Task: estimate the r2SCAN+rVV10 result for tetrakis(ethylmethylamido)hafnium adsorbed on a full inhibitor layer of 3-hexyne (bound by hexyne → C6H9* + ½ H2; 3.2 per nm²) on clean (0001) facet of Ru (A = 1.57 nm² per cell) (remark: not checked against measurements).
Answer: adsorption energy for molecular (undissociated) adsorption, negative if favourable -0.85 eV

Q: What does optB88-vdW//r2SCAN+rVV10 give for tricarbonyl(trimethylenemethane)ruthenium adsorbed on a full inhibitor layer of tris(dimethylamino)(methyl)silane (bound by SiMe(NMe2)3 + H* → SiC5H15N2* + C2H7N; 1.4 per nm²) on non-crystalline SiO₂ with 4.1 surface OH groups per square nanometer (A = 1.45 nm² per cell) (remark: not checked against measurements; one patch of a glass that a learned potential made; the slab has a lower form)?
A: The adsorption energy for molecular (undissociated) adsorption, negative if favourable is -0.84 eV.

Task: estimate the r2SCAN+rVV10 result for HfCl4 adsorbed on a full inhibitor layer of p-toluidine (bound by toluidine → C7H8N* + ½ H2; 2.0 per nm²) on clean (110) facet of W (A = 1.48 nm² per cell) (remark: not checked against measurements).
Answer: adsorption energy for molecular (undissociated) adsorption, negative if favourable -1.40 eV

Task: estimate the optB88-vdW//r2SCAN+rVV10 result for tricarbonyl(trimethylenemethane)ruthenium adsorbed on a full inhibitor layer of CF3COOH (bound by CF3COOH → C2O2F3* + ½ H2; 5.6 per nm²) on bare TiN(100) slab (A = 1.78 nm² per cell) (remark: not checked against measurements; its electronic state is in doubt).
Answer: adsorption energy for molecular (undissociated) adsorption, negative if favourable -0.37 eV